O vacancy near the interface between monoclinic HfO2(001) and amorphous SiO2, HfO2 on top, 0.6 Å into the amorphous SiO2 from interface 2, at a site bonded to 1 Hf + 1 Si
functional: TASK
remark: one site in one model; the same calculation in HSE06 missed its lab check
(0/-1) charge transition level above the VBM of monoclinic HfO2: 4.81 eV
(-1/-2) charge transition level above the VBM of monoclinic HfO2: 5.46 eV